Computed values

Formula	Space group	System	Functional	Remark	Result	measured
Co4 Mn5 Ni1	P4/mmm	-	DFT (PBEsol)	-	V/N 11.3 A^3/atom	-
Cr1 F6 Sr1	R-3m	-	HSE06 hybrid DFT	-	maximum atom-resolved spin moment 2.094 μ_B	-
Se1 Te2 Zn3	Cc	(010)-oriented surface, 18.8-Å-thick slab	r²SCAN+D4	-	computed direct gap E_g,dir 1.979 eV	-
Co4 Fe5 Pd1	P4/m	(110)-oriented surface, 9.0-Å-thick slab	r²SCAN+rVV10	-	vacuum work function 4.12 eV	-
Sn2Ge3Te5	Cm	(010) surface, 6.4 Å film	HISS	-	computed direct gap E_g,dir 0.712 eV	-
CaC2-type barium peroxide	-	-	r²SCAN+D3(BJ)	-	computed largest energy gap near the Fermi level 2.600 eV; computed ε(lowest unoccupied) − ε(highest occupied) 2.600 eV	-
Al4 As1 Ga3 In1 Sb7	P1	-	HSE06 hybrid DFT	-	ΔE_f -0.28 eV atom⁻¹	-
Cd3 Hg3 S4 Se2	P3m1	V_{S}⁰ (site 1 of 4), supercell size: 36 atoms	HLE17	doubtful	computed largest energy gap near the Fermi level 0.866 eV	-
Ta2CSi	P63/mmc	neutral Ta vacancy, 32-atom cell, from the pure elements	r2SCAN meta-GGA	-	ΔE_f 3.50 eV	-
Cr6N2AsP	I-42m	-	DFT-LDA	-	net magnetic moment μ 0.00 Bohr magnetons per atom	-
Mg5 Zr4	I4/mmm	(110)-oriented surface, 13.9-Å-thick slab	rMS-RPBEl	doubtful: it includes the strain energy of another functional's geometry	surface energy σ 1.82 J m⁻²	-
Hg1 K2 Se4 Sn1	I-42m	-	DFT-LDA	-	computed largest energy gap near the Fermi level 1.366 eV; computed ε(lowest unoccupied) − ε(highest occupied) 1.366 eV	Hg1 K2 Se4 Sn1 (tetragonal): band gap = 2.01 eV
CuBSSe	Cc	(010) surface, 3.6 Å film	PBEsol+D3(BJ)	doubtful: it includes the strain energy of another functional's geometry	surface energy σ 0.72 J m⁻²	-
PdAu2Sn2Sb2	C2/m	(110) surface, 7.9 Å film	r2SCAN meta-GGA	-	average nearest-neighbour interatomic distance 2.702 Å; separation of the film's two opposite outermost atomic planes 6.299 Å; min. internuclear distance 2.678 Å	-
CaGaAl2	Pnma	-	PET-OMAD-S (machine-learned potential)	-	lowest optical phonon frequency at Γ (imaginary shown as negative) 62.61 cm-1	-
CaFe2Si2	I4/mmm	(101) surface, 7.2 Å film	DFT (PBEsol)	-	computed band-gap energy 0.00 eV	-
Ca1 Ge2 Rh2 Sr1	P4mm	Cd_{Ca}, 1/4 substitution	r2SCAN meta-GGA	-	N(E) within ~0.4 eV of E_F 0.495 states/eV per atom	-
NiAl4	I4/mmm	(110) surface, 3.9 Å film	EAM (force field)	-	surface energy σ 1.28 J m⁻²	-
K6O2Se	P-31m	(11-20) surface, 6.9 Å film	r2SCAN meta-GGA	-	EA 0.95 eV	-
Al3 Co2	P-3m1	-	PET-OMat-S (machine-learned potential)	-	V/N 13.7 A^3/atom	-
V2 W1	Fd-3m	neutral vanadium antisite on the W site, 24-atom cell, W-rich growth conditions	r2SCAN meta-GGA	-	ΔE_f 0.28 eV	-
Mg4 Ni1 Rh1	P4/mmm	(110)-oriented surface, 8.8-Å-thick slab	DFT (PBEsol)	doubtful	N(E) within ~0.2 eV of E_F 0.500 states/eV per atom	-
Ag1 Al4 Au3 S2 Te6	P1	-	EV93	-	m_e* 0.39 m0	-
Bi2 Li4 Sr1	R-3m	(11-20)-oriented surface, 9.5-Å-thick slab	HSE06 hybrid DFT	-	computed band-gap energy 1.20 eV	-
PbBi3Fe3TiO12	P1	neutral O vacancy (site 11 of 12), 40-atom cell	HSE06 hybrid DFT	not the ground state	mean outward NN displacement Δr around the defect 0.221 Å; largest displacement magnitude among host-lattice atoms 0.834 Å	-
Fe1 O2 Pt1	R-3m	(11-20)-oriented surface, 6.9-Å-thick slab	DFT (PBEsol)	-	N(E) within ~0.2 eV of E_F 0.800 states/eV per atom; spin polarization near the Fermi level -30.57 %; maximum atom-resolved spin moment 2.893 μ_B	-
CdZn2STe2	P3m1	(11-20) surface, 8.5 Å film	r2SCAN meta-GGA	-	EA 3.63 eV	-
Sc2FeCo3	-	(10-10) film, about 8 Å thick (on the ordered crystal's own axes), with Zr for the outermost Sc	DFT (PBEsol)	-	vacuum work function 3.70 eV	-
Ag2 Ge1 Hg1 Te4	I-42m	(100)-oriented surface, 9.5-Å-thick slab	HSE06 hybrid DFT	-	EA 4.97 eV	-
Ni6 Ru1 Zn1	P4/mmm	V_{Ni}⁰ (next to 8 Ni, 2 Ru and 2 Zn), 32-atom cell, chemical potentials of the pure elements	DFT (PBEsol)	doubtful: the cells may be in different spin or electronic states, so their differences needn't come from the stated change	ΔE_f 1.70 eV	-
In1 Pd4 Pt4	I4/mmm	-	r2SCAN meta-GGA	-	bulk modulus B_0 210 GPa	-
Mo1 Ta1	C2/m	-	DFT (PBEsol)	-	ΔE_f -0.16 eV atom⁻¹	-